First-principles data

- LaHfTaO₆ in P312, (0001) surface plane, against: SiC: r2SCAN meta-GGA (remark: about 2.2 eV more on a face of like energy) IE (semilocal DFT) 5.21 eV, CBM depth below vacuum (semi-local functional) 0.41 eV
- copper aluminum telluride in Pna2₁, (010) surface plane: r2SCAN+rVV10 IE (semilocal DFT) 5.03 eV, CBM depth below vacuum (semi-local functional) 3.44 eV
- LiAlGe2Se4 in P21/c, (010) surface, atoms: as cut: r2SCAN+rVV10 IE (semilocal DFT) 5.50 eV, CBM depth below vacuum (semi-local functional) 3.55 eV
- wurtzite beryllium selenide, (101̄0) surface plane, atoms: relaxed in HSE06, against: CdTe: r2SCAN+rVV10 IE (semilocal DFT) 6.11 eV, CBM depth below vacuum (semi-local functional) 2.47 eV